We ran r2SCAN+rVV10 on the Al4YMg(100) surface (Immm) (film 8.9 angstroms in thickness) and found that its electronic DOS in a window of about ±0.2 eV centered on the Fermi energy is 0.505 states/eV per atom.
When the (100) surface of PtPd2Ag6 (C2/m) (4.2 Å film) is calculated with hybrid DFT (HSE06) (remark: doubtful), the electronic DOS in a window of about ±0.2 eV centered on the Fermi energy is 0.309 states/eV per atom.
When NiCu4Al5 (P4/mmm) is calculated with DFT (r2SCAN), the electronic DOS in a window of about ±0.2 eV centered on the Fermi energy is 0.209 states/eV per atom.
When the AgPt2(0001) surface (P-3m1) (film 14.0 angstroms in thickness) is calculated with hybrid DFT (HSE06), the electronic DOS in a window of about ±0.2 eV centered on the Fermi energy is 0.577 states/eV per atom.